SevenNet-l3i5 (machine-learned potential) gives LaYNb2O8 (C2, no. 5) a Hill-averaged shear modulus G_H of 40.05 GPa, a VRH Young's modulus of 107.2 GPa, a Poisson's ratio (Hill) of 0.338, a longitudinal wave speed c_L in a polycrystal of 5.449 km/s, a transverse acoustic velocity v_T in polycrystalline form of 2.694 km/s and a Debye temperature from elastic constants of 377.4 K.
SevenNet-0 (machine-learned potential) gives Cu2Mn2AsSb (P21/m, no. 11) a Hill-averaged shear modulus G_H of 15.54 GPa and a VRH Young's modulus of 42.56 GPa.